Simulation summary

Crystal; Space group; Method; net magnetization [μB/atom]
NiAs-type VP; P63/mmc; r2SCAN; 0.00
W2ReC3; P-6m2, no. 187; r2SCAN; 0.00